DFT results

According to PBE, a neutral Cl vacancy (5-fold site) in Li2MnCl4 (Fmmm) (28-atom cell) has a mean outward displacement of first-shell atoms from the defect site of 0.247 angstrom and a largest displacement of a host atom of 0.295 angstrom.

According to revPBE+D3(BJ), the (001) face of Bi2 Ca1 (Cmcm) (9.1 Å film) has a vacuum work function of 3.44 eV.

At the LDA level, a bromine atom occupying a sulfur lattice site (Br_S) in 1T-TaS2 (P-3m1) (1 in 18) shows a density of states N(E) averaged over approximately EF ± 0.4 eV of 0.361 states/eV per atom.

According to MACE-MPA-0 (machine-learned potential), an oxygen atom occupying an arsenic lattice site (O_As) (site 4 of 4) in Al3 As4 B1 (P3m1) (1 in 16) has a substitution energy of -2.51 eV.

At the PBE0@PBE level, the (11-20) face of WZ AlAs (8.1 Å film) shows an electron affinity χ of 3.21 eV. As measured, AlAs (F-43m) has an electron affinity of 3.5 eV (300 K).

At the optB88-vdW level, neutral interstitial boron (B_i) in Cs1 Si1 (Cmcm) (36-atom cell) (remark: doubtful) shows a density of states N(E) averaged over approximately EF ± 0.4 eV of 0.441 states/eV per atom.

At the r²SCAN+D4 level, Th2AsP (P4/mmm) shows a density of states N(E) averaged over approximately EF ± 0.4 eV of 0.672 states/eV per atom and a mixing energy relative to ThP and ThAs in the Pm-3m structure of 11.35 meV atom⁻¹.

According to LDA, the (010) surface of TaWGe2Si2 (Amm2) (7.0 Å film) has a vacuum work function of 4.59 eV.

At the r2SCAN level, Au2 Ir1 Pt1 (P-6m2) shows a cell volume per atom of 16.1 Å³/atom.

At the PBE level, Ti (Fm-3m) shows an a-axis lattice constant of 4.109 angstrom. Experiment gives Ti (fcc, Fm-3m) a = 4.02 Å (film, nanostructure, nanocrystalline, initial growth stage, ion-beam sputtered).

According to PBE, an antimony atom occupying a germanium lattice site (Sb_Ge) in ordered Ge0.125Si0.875 (P-42m) (under -2.25% of biaxial strain in the (001) plane, 1 in 4) (remark: doubtful: it includes the strain energy of another functional's geometry) has a substitution energy of 1.04 eV.

According to r2SCAN, a carbon atom occupying a boron lattice site (C_B) (site 2 of 3) in B4 Th1 Ti1 (Cmmm) (12.5% C) has a density of states N(E) averaged over approximately EF ± 0.4 eV of 0.241 states/eV per atom.

At the RPBE level, the (10-10) surface of hcp Co (P63/mmc) (12.8 Å film) shows a density of states N(E) averaged over approximately EF ± 0.2 eV of 0.878 states/eV per atom, a spin polarization ratio near the Fermi energy of -65.85 % and a highest spin moment of any atom of 1.788 μB.

According to PBEsol, Al1 Ga2 In1 Sb4 (Pmm2) (under -1.6% of biaxial strain in the (001) plane ({001} on the underlying tetragonal axes)) has an a-axis lattice constant of 4.333 angstrom, a b lattice parameter of 4.337 angstrom and a unit-cell parameter c of 12.62 angstrom.

At the PBE level, A15 Zr3Sn shows a density of states N(E) averaged over approximately EF ± 0.4 eV of 1.260 states/eV per atom.

At the PBE level, the (001) surface of alpha-cristobalite SiO2 (P41212) (8.9 Å film) shows an average nearest-neighbor distance of 1.607 angstrom, a z_max − z_min of the slab's atomic positions of 8.122 angstrom and a min. internuclear distance of 1.533 angstrom.

At the r²SCAN+rVV10 level, AlGaCl6 (C2) (remark: doubtful: it includes the strain energy of another functional's geometry) shows a formation energy per atom of -1.59 eV atom⁻¹.

At the HSEsol level, HfZrN2I2 (R3m) shows a computed direct gap Eg,dir of 2.843 eV.

At the SevenNet-0 (machine-learned potential) level, La2LuAlO6 (C2/m) shows a bulk modulus B0 of 155 GPa.

At the PBE level, Ge1 Mo1 Si3 W1 (Amm2) shows a bulk modulus B0 of 200 GPa.

At the LDA level, an arsenic atom occupying a selenium lattice site (As_Se) in Mo2 S2 Se1 Te1 (P3m1) (1 in 4) (remark: doubtful: it includes the strain energy of another functional's geometry) shows a substitution energy of 1.41 eV.

According to PET-OMat-S (machine-learned potential), As1 Ga3 In3 Sb5 (Cm) has a bulk modulus B0 of 41 GPa.

According to LDA, Al6 Cu5 Ir1 (Pmmm) has a density of states N(E) averaged over approximately EF ± 0.4 eV of 0.236 states/eV per atom.

According to PBE, a 2D sheet of Mo1 Nb1 Re1 S6 (Cm) (1 layer) has an electron affinity χ of 4.56 eV.